Calculated properties

Calculations on Li4Ti11O24(101) (#1) with r2SCAN yield a surface energy of 0.63 J/m².

Calculations on K2ZnSnTe4 (#121) with the study of doping limits (r²SCAN+rVV10, against HSE06's band edges) yield a n-type doping limit below the conduction-band bottom of -0.27 eV and a p-type doping limit above the valence-band top of 0.23 eV.

Calculations on CuAl5Se8 (#216) with r2SCAN (remark: no self-trapped carrier was found) yield a hole self-trapping energy of 0.00 eV.

With the study of doping limits (r²SCAN, against HSE06's band edges), we obtain for Ba2InO3Cl (P4/nmm) a n-type doping limit below the conduction-band bottom of 0.32 eV and a p-type doping limit above the valence-band top of 0.56 eV.

Calculations on YAg2Zn3(21-30) (#191) with r2SCAN yield a surface energy of 1.22 J/m².

With r2SCAN, we obtain for Ta3Ge2 (#127) a shear modulus of 97 GPa and a Young's modulus of 251 GPa.

Calculations on Hg2GeO4 (#62) with a search for surface states (r²SCAN) (remark: may differ on a face or cut of like energy) yield a calculated semilocal surface band gap of 0.41 eV.

Calculations on tavorite-type LVPF with HSE06 yield a volume of 11.0 Å³ per atom.

Calculations on Ni7Cu3 (#166) with r2SCAN yield a shear modulus of 88 GPa and a Young's modulus of 231 GPa.

With BEEF-vdW, on RPBE's structures, we obtain for IrSn2(111) (#225) an adsorption energy of H by BEEF-vdW of -0.12 eV, an adsorption energy of CO by BEEF-vdW of -1.20 eV and an adsorption energy of H less that of CO by BEEF-vdW of 1.08 eV.

With evGW0, we obtain for KBa4Sb3O (#140) a calculated band gap of 2.16 eV.

With the study of a defect (r²SCAN, against HSE06's band edges, with one trapped carrier's self-interaction removed), we obtain for Na at an interstitial site in Hf3ZrO8 (#2) a defect's formation energy in mid-gap, under the growth that favours it of 1.07 eV and an interstitial's formation energy in mid-gap, from its element of 0.94 eV.